First-principles data

With DD-PBE0 on HSE06 geometries, we obtain for niobium at a substitutional site (Nb_Si) in silicon (Si) (charge -1, spin 1, about Td symmetry) a total spin population on the Nb atoms of 1.30 electrons and a total spin population on the Si atoms of 0.70 electrons.